DFT results

When CoNiSi2 (P21) is calculated with r2SCAN meta-GGA, the ρ is 6.70 g/cc, the formation energy with respect to competing phases is 31 meV atom⁻¹, the energy of cohesion is 5.12 eV per atom and the density of states at the Fermi energy is 0.36 per eV per atom.
We ran r²SCAN+rVV10 on Sr₇Mg₄Cd₁₃As₁₆ (P3m1) (treated as non-magnetic) and found that its ρ is 5.61 g/cc and its energy of cohesion is 2.96 eV per atom.
When TaSe₂ (P6̄2c) is calculated with r²SCAN+rVV10, the ρ is 8.11 g/cc, the formation energy with respect to competing phases is 14 meV atom⁻¹, the energy of cohesion is 5.50 eV per atom and the density of states at the Fermi energy is 0.49 per eV per atom. As measured, TaSe2 (α) has a density of 8.6 g/cm³.
We ran r2SCAN meta-GGA on Cs2AgVS4 (Fddd) and found that its ρ is 3.63 g/cc, its formation energy with respect to competing phases is -45 meV atom⁻¹ and its energy of cohesion is 3.76 eV per atom.
When SrLaYScO5Cl (P4/nmm) is calculated with r²SCAN+rVV10, the ρ is 5.10 g/cc, the formation energy with respect to competing phases is 81 meV atom⁻¹ and the energy of cohesion is 6.63 eV per atom.
When W₁₇Re₁₂ (I4̄3m) is calculated with r2SCAN meta-GGA, the ρ is 19.56 g/cc, the formation energy with respect to competing phases is 82 meV atom⁻¹, the energy of cohesion is 7.72 eV per atom and the density of states at the Fermi energy is 0.82 per eV per atom.
When KNa₇GdGa₅Ge₆O₂₄(BH₄)₂ (P1) is calculated with r2SCAN meta-GGA, the ρ is 3.28 g/cc, the formation energy with respect to competing phases is 111 meV atom⁻¹ and the energy of cohesion is 4.47 eV per atom.
When UMoO₆ (C2/m) is calculated with r²SCAN+rVV10, the ρ is 5.97 g/cc and the energy of cohesion is 6.29 eV per atom.